Calculated properties

| formula | space group | method | distance to the next valence band [eV] |
|---|---|---|---|
| RaLaF5 | C2/c | r2SCAN | 0.00 |
| RbAsCl6 | F-43m | r²SCAN+rVV10 | 0.00 |
| C9H22ClNO6 | P-1 | r²SCAN+rVV10 | 0.02 |
| Rb2IF7 | C2/c | r2SCAN | 0.00 |
| C9H8N2S | P4_3 | r²SCAN+rVV10 | 0.00 |
| Cs5TaO4Cl2 | Amm2 | r²SCAN+rVV10 | 0.00 |
| C6H14ClNO6 | P2_1 | r²SCAN+rVV10 | 0.00 |
| Cs3As2Br6Cl3 | P-3m1 | r²SCAN+rVV10 | 0.74 |
| CsNdZnTe3 | Cmcm | r²SCAN+rVV10 | 0.05 |
| BiCoS | P2_13 | r2SCAN | 0.31 |
| C13H32Br2N2O2 | P1 | r²SCAN+rVV10 | 0.03 |
| Ca2Sb2O6(O2) | P-1 | r2SCAN | 0.57 |